Computed values

DFT (r2SCAN) run on rhombohedral Ti3Cr2 intermetallic in R-3m, No. 166 finished: density ρ = 5.654 g/cm³, mean nearest-neighbour distance = 2.476 angstrom, a = 4.344 angstrom, length of lattice vector c = 13.35 angstrom, average nearest-neighbor distance at the 8-coordinate Cr site = 2.600 angstrom
DFT-PBEsol run on RbScSe2 in R-3m finished: density ρ = 4.484 g/cm³, mean nearest-neighbour distance = 2.879 angstrom, a = 3.976 angstrom, length of lattice vector c = 23.40 angstrom, average nearest-neighbor distance at the 6-coordinate Sc site = 2.724 angstrom
DFT-PBEsol run on orthorhombic barium strontium iridium germanide BaSrIr4Ge4 in Cmmm, No. 65 finished: density ρ = 11.00 g/cm³, mean nearest-neighbour distance = 2.625 angstrom, a = 5.916 angstrom, cell length b = 11.07 angstrom, length of lattice vector c = 5.920 angstrom, average nearest-neighbor distance at the 16-coordinate Ba site = 3.393 angstrom
DFT (r2SCAN) run on rhombohedral zirconium carbide Zr3C in R-3c, No. 167 finished: density ρ = 6.219 g/cm³, mean nearest-neighbour distance = 2.307 angstrom, a = 5.744 angstrom, length of lattice vector c = 16.02 angstrom, average nearest-neighbor distance at the 6-coordinate C site = 2.307 angstrom
DFT (r2SCAN) run on orthorhombic Sc2Pd2HgAu intermetallic in Amm2, No. 38 finished: density ρ = 10.78 g/cm³, mean nearest-neighbour distance = 2.815 angstrom, a = 4.933 angstrom, cell length b = 4.937 angstrom, length of lattice vector c = 8.858 angstrom, average nearest-neighbor distance at the 10-coordinate Hg site = 2.906 angstrom
r2SCAN+rVV10 run on WPtS3Se in P3m1 finished: density ρ = 7.900 g/cm³, mean nearest-neighbour distance = 2.422 angstrom, a = 3.435 angstrom, length of lattice vector c = 11.40 angstrom, average nearest-neighbor distance at the 6-coordinate W site = 2.499 angstrom
DFT (r2SCAN) run on tetragonal AlCdMnAgO4 in I-4, No. 82 finished: density ρ = 5.608 g/cm³, mean nearest-neighbour distance = 1.931 angstrom, a = 5.024 angstrom, length of lattice vector c = 8.592 angstrom, mean Cd–neighbor distance (4 nearest neighbors) = 2.206 angstrom, mean Mn–neighbor distance (4 nearest neighbors) = 2.042 angstrom
DFT (r2SCAN) run on tetragonal Y4CuZn intermetallic in P4/mmm, No. 123 finished: density ρ = 5.169 g/cm³, mean nearest-neighbour distance = 3.022 angstrom, a = 3.527 angstrom, length of lattice vector c = 12.52 angstrom, average nearest-neighbor distance at the 8-coordinate Cu site = 3.004 angstrom
DFT (r2SCAN) run on C15 V2Ta, -2% strain applied along the [110] axis finished: density ρ = 10.52 g/cm³, mean nearest-neighbour distance = 2.627 angstrom, minimum first-shell coordination distance d_min of V = 2.460 angstrom, largest V–ligand distance in the first coordination shell = 2.537 angstrom, mean lateral strain ε_lat = 0.882 %
DFT-PBEsol run on triclinic Ta10MoW intermetallic in P-1, No. 2 finished: density ρ = 16.76 g/cm³, mean nearest-neighbour distance = 2.778 angstrom, a = 5.412 angstrom, cell length b = 6.459 angstrom, length of lattice vector c = 7.121 angstrom, mean Mo–neighbor distance (8 nearest neighbors) = 2.775 angstrom
DFT (r2SCAN) run on monoclinic Zn2Mg2Sr2Si3Ge in C2, No. 5 finished: density ρ = 4.065 g/cm³, mean nearest-neighbour distance = 2.696 angstrom, a = 6.219 angstrom, cell length b = 10.81 angstrom, length of lattice vector c = 6.215 angstrom, conventional unit cell angle β = 90.38 degrees
DFT (r2SCAN) run on trigonal lithium yttrium selenide LiYSe2 in P3m1, No. 156 finished: density ρ = 4.170 g/cm³, mean nearest-neighbour distance = 2.616 angstrom, a = 4.109 angstrom, length of lattice vector c = 6.910 angstrom, average distance from the Se site to its first coordination shell = 2.767 angstrom
DFT (r2SCAN) run on Cu2NiO2 in P-3m1 finished: density ρ = 7.398 g/cm³, mean nearest-neighbour distance = 2.066 angstrom, a = 2.842 angstrom, length of lattice vector c = 6.987 angstrom, average nearest-neighbor distance at the 4-coordinate Cu site = 2.240 angstrom
hybrid DFT (HSE06) run on hexagonal sodium vanadium chloride NaVCl3 in P63/mmc, No. 194 (remark: not the ground state) finished: density ρ = 2.397 g/cm³, mean nearest-neighbour distance = 2.664 angstrom, a = 6.809 angstrom, length of lattice vector c = 6.221 angstrom, average nearest-neighbor distance at the 12-coordinate Na site = 3.551 angstrom
DFT (r2SCAN) run on orthorhombic hafnium scandium silicide HfScSi in Ima2, No. 46 finished: density ρ = 7.257 g/cm³, mean nearest-neighbour distance = 2.744 angstrom, a = 5.232 angstrom, cell length b = 6.619 angstrom, length of lattice vector c = 6.647 angstrom, average nearest-neighbor distance at the 15-coordinate Sc site = 3.206 angstrom
DFT (r2SCAN) run on orthorhombic Ca2Ag3Au3Ga4 intermetallic in Imm2, No. 44 finished: density ρ = 9.044 g/cm³, mean nearest-neighbour distance = 2.747 angstrom, a = 5.330 angstrom, cell length b = 8.921 angstrom, length of lattice vector c = 9.836 angstrom, mean Ag–neighbor distance (8 nearest neighbors) = 2.815 angstrom
DFT (r2SCAN) run on monoclinic zirconium oxide ZrO2 in C2/m, No. 12 finished: density ρ = 4.577 g/cm³, mean nearest-neighbour distance = 2.062 angstrom, a = 6.147 angstrom, cell length b = 8.928 angstrom, length of lattice vector c = 5.739 angstrom, conventional unit cell angle β = 121.6 degrees [observed: ZrO2 (monoclinic, P21/c): density = 5.65 g/cm³]
DFT (r2SCAN) run on tetragonal TaNiCu2 intermetallic in P4mm, No. 99 finished: density ρ = 11.90 g/cm³, mean nearest-neighbour distance = 2.498 angstrom, a = 2.784 angstrom, length of lattice vector c = 6.603 angstrom, average nearest-neighbor distance at the 12-coordinate Ta site = 2.723 angstrom
DFT (r2SCAN) run on fluorite-type CrO2 in Fm-3m, No. 225 finished: density ρ = 5.468 g/cm³, mean nearest-neighbour distance = 2.023 angstrom, a = 4.673 angstrom, average nearest-neighbor distance at the 8-coordinate Cr site = 2.023 angstrom [observed: CrO2 (rutile, P42/mnm): density = 4.89 g/cm³ (X-ray density)]
DFT (r2SCAN) run on In3AlP3As in Amm2 finished: density ρ = 4.482 g/cm³, mean nearest-neighbour distance = 2.472 angstrom, a = 4.140 angstrom, cell length b = 8.256 angstrom, length of lattice vector c = 11.69 angstrom, average nearest-neighbor distance at the 4-coordinate Al site = 2.442 angstrom
DFT-PBEsol run on trigonal lithium strontium oxide Li2SrO2 in P-3m1, No. 164 finished: density ρ = 3.753 g/cm³, mean nearest-neighbour distance = 2.033 angstrom, a = 3.483 angstrom, length of lattice vector c = 5.622 angstrom, average nearest-neighbor distance at the 7-coordinate Li site = 2.192 angstrom
DFT (r2SCAN) run on monoclinic silver hafnium niobium oxide AgHfNbO5 in C2/c, No. 15 finished: density ρ = 6.068 g/cm³, mean nearest-neighbour distance = 1.944 angstrom, a = 7.897 angstrom, cell length b = 9.014 angstrom, length of lattice vector c = 7.874 angstrom, conventional unit cell angle β = 116.2 degrees
DFT (r2SCAN) run on SnPb4SeTe4 in C2/m finished: density ρ = 7.682 g/cm³, mean nearest-neighbour distance = 3.154 angstrom, a = 15.08 angstrom, cell length b = 4.547 angstrom, length of lattice vector c = 11.13 angstrom, conventional unit cell angle β = 119.5 degrees
DFT (r2SCAN) run on tetragonal Zr6Zn4InSn intermetallic in I4/mmm, No. 139 finished: density ρ = 7.388 g/cm³, mean nearest-neighbour distance = 2.920 angstrom, a = 4.381 angstrom, length of lattice vector c = 24.41 angstrom, mean In–neighbor distance (12 nearest neighbors) = 3.159 angstrom, mean Sn–neighbor distance (12 nearest neighbors) = 3.159 angstrom
DFT (r2SCAN) run on BiAgCs2Cl6 double perovskite, -0.8% isotropic strain within the (001) plane finished: density ρ = 4.215 g/cm³, mean nearest-neighbour distance = 2.903 angstrom, minimum first-shell coordination distance d_min of Cs = 3.793 angstrom, largest Cs–ligand distance in the first coordination shell = 3.822 angstrom, strain perpendicular to the (001) plane = 0.684 %
DFT (r2SCAN) run on tetragonal HfAgBaNaSe4 in I-4, No. 82 finished: density ρ = 5.410 g/cm³, mean nearest-neighbour distance = 2.698 angstrom, a = 7.415 angstrom, length of lattice vector c = 8.515 angstrom, average nearest-neighbor distance at the 4-coordinate Hf site = 2.514 angstrom
DFT (r2SCAN) run on cubic niobium ruthenium phosphide NbRuP in F-43m, No. 216 finished: density ρ = 7.584 g/cm³, mean nearest-neighbour distance = 2.520 angstrom, a = 5.819 angstrom, average nearest-neighbor distance at the 4-coordinate P site = 2.520 angstrom
DFT (r2SCAN) run on rhombohedral Ag5Sn intermetallic in R32, No. 155 finished: density ρ = 9.986 g/cm³, mean nearest-neighbour distance = 2.940 angstrom, a = 5.114 angstrom, length of lattice vector c = 14.49 angstrom, average nearest-neighbor distance at the 12-coordinate Sn site = 2.956 angstrom
DFT (r2SCAN) run on tetragonal copper niobium antimonide CuNb2Sb3 in P-4m2, No. 115 finished: density ρ = 8.580 g/cm³, mean nearest-neighbour distance = 2.791 angstrom, a = 3.764 angstrom, length of lattice vector c = 8.394 angstrom, average nearest-neighbor distance at the 9-coordinate Nb site = 2.882 angstrom
DFT (r2SCAN) run on MgNi2In in P4/mmm finished: density ρ = 7.410 g/cm³, mean nearest-neighbour distance = 2.655 angstrom, a = 4.252 angstrom, length of lattice vector c = 3.180 angstrom, smallest separation between any nickel atom and another atom = 2.655 angstrom
DFT (r2SCAN) run on tetragonal Na2FrAsO4 in I-42m, No. 121 finished: density ρ = 4.883 g/cm³, mean nearest-neighbour distance = 2.041 angstrom, a = 5.922 angstrom, length of lattice vector c = 7.911 angstrom
DFT (r2SCAN) run on monoclinic La6P2SeS3 in C2, No. 5 finished: density ρ = 5.525 g/cm³, mean nearest-neighbour distance = 2.956 angstrom, a = 7.326 angstrom, cell length b = 12.71 angstrom, length of lattice vector c = 7.328 angstrom, conventional unit cell angle β = 109.4 degrees